In3GaN4 (Cm), (010) surface, 6.9 Å film by SCAN (remark: doubtful: it includes the strain energy of another functional's geometry) → surface energy 1.5 J/m²
ordered PbSe0.2Te0.8 (#12), (1 0 0)-oriented surface, t_film = 6.6 Å by vdW-DF-cx → electron affinity 3.9 eV
Si2CGe (#115) by r2SCAN meta-GGA → lattice constant a 3.457 Å, lattice constant c 5.047 Å
TiGeSi (#22), (1 1 0)-oriented surface, t_film = 6.3 Å by GGA-PBEsol → surface energy 1.9 J/m²
PtCs2Cl3F3 (#42), neutral platinum vacancy, 36-atom supercell by PBE0 (remark: doubtful: the cell's symmetry or starting geometry may have kept it from a lower structure) → calculated widest gap near the Fermi level 3.469 eV, calculated gap between filled and empty levels 3.469 eV
arsenic telluride (#12), atomically thin sheet, layer count 1 by r2SCAN+D3(BJ) → electron affinity 4.1 eV
cobalt (#225), (1 1 1)-oriented surface, t_film = 14.2 Å by DFT-LDA → net moment 1.6 μB per atom
Hf2S2SeTe, sheet by HSE03 → electron affinity 4.8 eV
iridium nickel silicide Ir2NiSi6 (#12), neutral nickel vacancy, 36-atom supercell by GGA-PBEsol → mean outward shift of the defect site's first shell of neighbours -0.047 Å, largest shift of a host atom 0.072 Å
molybdenum niobium arsenide MoNbAs2 (#164) by GGA-PBEsol → lattice constant a 3.327 Å, lattice constant c 6.862 Å, density 8.551 g/cm³, mean distance to the nearest neighbour 2.562 Å, shortest distance between two atoms 2.548 Å
Si5CGe4 (R3m), (11-20) surface, 5.6 Å film by GGA-PBEsol → surface energy 0.8 J/m²
lithium aluminum silicide LiAlSi (#129), (0 0 1)-oriented surface, t_film = 19.9 Å by r2SCAN+D3(BJ) → density of states within about 0.2 eV of the Fermi level 0.107 states/eV per atom
orthorhombic perovskite strontium zirconate (#62) by r2SCAN meta-GGA → calculated smallest direct gap 4.279 eV
cassiterite (tin dioxide), (0 0 1)-oriented surface, t_film = 6.5 Å by PET-MAD-S 1.6 (machine-learned potential) → surface energy 2.0 J/m²
TaGe2 (P6222) by AM05 → density of states within about 0.2 eV of the Fermi level 0.375 states/eV per atom
ordered SnTe0.125S0.375Se0.5, atomically thin sheet by DFT-LDA → ionization potential 4.3 eV